Formula  Symmetry  System  Method  Remark  Result
K2NaNb3S9  P3m1  -  PBE  -  directional harmonic mean hole mass ⟨1/mh*⟩⁻¹ 0.687 m₀
La4CrWO12  Amm2  -  optB88-vdW  doubtful  directional harmonic mean hole mass ⟨1/mh*⟩⁻¹ 2.265 m₀
BaAl2TiO6  R-3  -  PBEsol  doubtful  directional harmonic mean hole mass ⟨1/mh*⟩⁻¹ 1.686 m₀
SnGeSi2O8  Imm2  -  PBEsol  -  directional harmonic mean hole mass ⟨1/mh*⟩⁻¹ 1.314 m₀; Voigt–Reuss–Hill shear modulus 127.6 GPa; modulus of elasticity (Hill average) 324.5 GPa; maximum phonon frequency at Γ (simulation cell) 880.6 cm^-1
Li2TiMoO6  R3  -  revPBE  -  directional harmonic mean hole mass ⟨1/mh*⟩⁻¹ 1.920 m₀
Sb2SSeI2  Pmc2_1  -  LDA  -  directional harmonic mean hole mass ⟨1/mh*⟩⁻¹ 0.658 m₀
YInV2O8  I-4  -  PBE  -  directional harmonic mean hole mass ⟨1/mh*⟩⁻¹ 2.317 m₀
Al2PAs  R3m  -  r2SCAN  -  directional harmonic mean hole mass ⟨1/mh*⟩⁻¹ 0.301 m₀
Ge3Sb2SeS2Te3  Cm  -  r2SCAN  doubtful  directional harmonic mean hole mass ⟨1/mh*⟩⁻¹ 0.201 m₀
ZnPS3  C2/m  2D sheet, 1-layer-thick film  BLYP+D3  -  directional harmonic mean hole mass ⟨1/mh*⟩⁻¹ 0.478 m₀
CdPbSnS3  Pm  -  PBE  doubtful: the gap is so narrow that the bands may be inverted  directional harmonic mean hole mass ⟨1/mh*⟩⁻¹ 0.129 m₀
AgInI2  I4/mcm  -  WC  -  directional harmonic mean hole mass ⟨1/mh*⟩⁻¹ 0.325 m₀